formula, symmetry, system, theory, remark, result
OH-terminated amorphous Al2O3 (7.2 OH nm⁻²), -, "Ta atom (bonded to 5 F, and to 3 O of the surface) of intact adsorbed TaF5, adsorbed at an areal density of 0.90/nm²", r2SCAN on r2SCAN+rVV10 geometries, "one small patch, and a learned potential made the glass; the surface is metastable, as it has a lower form; a bond of the surface opens", "Bader atomic charge q(Ta) in the electronic ground state 3.12 e; Ta Bader charge (core-hole state, incl. hole charge) 3.05 e; ΔN_Bader of the adsorbate (core-hole state minus ground state, overestimates charge transfer) 0.41"
α-cristobalite SiO2(101) slab with single (Q3) silanols at a coverage of 4.9 nm⁻², -, "Ta atom (bonded to 5 O, and to O of the surface) of intact adsorbed Ta(OEt)5, adsorbed at an areal density of 0.61/nm²", r2SCAN on r2SCAN+rVV10 geometries, -, "Bader atomic charge q(Ta) in the electronic ground state 2.92 e; Ta Bader charge (core-hole state, incl. hole charge) 2.78 e; ΔN_Bader of the adsorbate (core-hole state minus ground state, overestimates charge transfer) 0.11"
AlNi, Pm-3m, "vacancy-assisted Ta migration, substituting for Al, as a complex with a vacant Al site", DFT (r2SCAN), -, Bader charge of Ta in the lowest-energy configuration 1.20 e; local magnetic moment on Ta in the most stable configuration 0.0 μB; relaxation volume Ω_rel of the lowest-energy state -0.1 Å^3; shortest Ta-Ni distance in the lowest-energy state 2.48 Å; shortest Ta-Al distance in the lowest-energy state 2.91 Å
"bare cubic TaN(100), distorted", -, "surface Ta atom (bonded to 5 N, and to As of the adsorbate; 0.6 Å below the adsorbate-free surface's top heavy atom; one of 2 alike) beside reacted AsH3 (split into AsH2 (on Ta) and H (on Ta)), coverage 0.65 per nm²", r2SCAN on r2SCAN+rVV10 geometries, "the thin slab distorts; the surface is metastable, as it has a lower form; other products may be lower", "Bader atomic charge q(Ta) in the electronic ground state 1.77 e; Ta Bader charge (core-hole state, incl. hole charge) 1.26 e"
(0001)-oriented β-Si3N4 with surface concentrations of 6.0 × 10¹⁴ NH2/cm² and 6.0 × 10¹⁴ NH/cm², -, "Ta atom (bonded to 5 Cl, and to N of the surface) of intact adsorbed TaCl5, adsorbed at an areal density of 0.67/nm²", r2SCAN on r2SCAN+rVV10 geometries, a bond of the surface opens, Bader atomic charge q(Ta) in the electronic ground state 2.60 e
bare Ir(111), -, "Ta atom (in Cl4Ta; bonded to 4 Cl, and to 3 Ir of the surface) of the adsorbed product of the step TaCl5 → TaCl4* + Cl*, coverage 0.98 per nm²", r2SCAN on r2SCAN+rVV10 geometries, the product may have lower forms, "Bader atomic charge q(Ta) in the electronic ground state 2.08 e; Ta Bader charge (core-hole state, incl. hole charge) 1.60 e; ΔN_Bader of the adsorbate (core-hole state minus ground state, overestimates charge transfer) 1.24"
Ta_W in a-WSi2, -, average over sites, DFT (r2SCAN), a learned potential made the glass, Bader charge on the Ta atom 0.96 e; volume of the Bader basin of Ta 13.8 Å^3; magnetic moment per Ta atom 0.0 μB; nearest-neighbor distance of Ta 2.52 Å
unpassivated silicon (100) in the p(2×2) tilted-dimer structure, -, "Ta atom (in Cl4Ta; bonded to 4 Cl, and to Si of the surface) of reacted TaCl5 (split into Cl4Ta (on Si) and Cl (on Si)), adsorbed at an areal density of 0.85/nm²", r2SCAN on r2SCAN+rVV10 geometries, "other products may be lower; less sure, as electrons probably drifted into a level that the hole pulls down", "Ta Bader charge (core-hole state, incl. hole charge) 1.38 e; ΔN_Bader of the adsorbate (core-hole state minus ground state, overestimates charge transfer) 0.99"